DFT results

CdS (I-4m2), Mn substituting for Cd, under +2% of biaxial strain in the (001) plane, 25% Mn / WC / net spin moment of the cell: 5 μB / largest spin moment on one atom: 4.264 μB
Ta2O5 (Cmmm, #65), nitrogen at the oxygen position (site 3 of 3), 10% N doping, +0.8% biaxial strain in the (001) plane / PBEsol / net spin moment of the cell: 1 μB / largest spin moment on one atom: 0.495 μB